DFT results

MACE-MPA-0 (machine-learned potential) predicts that CoFe7 (space group No. 71) has an atomic volume of 11.8 Å3/atom.
RPBE predicts that AlCuRu (space group No. 216) (-3% (111) biaxial strain) has an atomic volume of 15.3 Å3/atom.
PET-OMat-S (machine-learned potential) gives NiFeB (space group No. 46) an atomic volume of 8.9 Å3/atom.
PBE predicts that half-Heusler TaFeSb (space group F-43m) has an atomic volume of 17.6 Å3/atom.